Q: What does HSE06 give for a Pb-on-P substitution (site 4 of 4) in SrP3 (C2/m) (1 in every 24 substituted)?
A: The calculated energy of the lowest unoccupied state relative to the highest occupied state is 0.000 eV.

Q: What does HSE06 give for a Lu-on-Ca substitution in SrCaGe (F-43m) (1 in every 8 substituted)?
A: The calculated energy of the lowest unoccupied state relative to the highest occupied state is 0.000 eV.

Task: estimate the SCAN+rVV10 result for Pb4Sn4Se2SbTe5 (Cm) (dopants close together).
Answer: calculated energy of the lowest unoccupied state relative to the highest occupied state 0.000 eV

Q: What does GFN1-xTB (tight binding) give for SnGe9Si2 (Cm)?
A: The calculated energy of the lowest unoccupied state relative to the highest occupied state is 0.000 eV.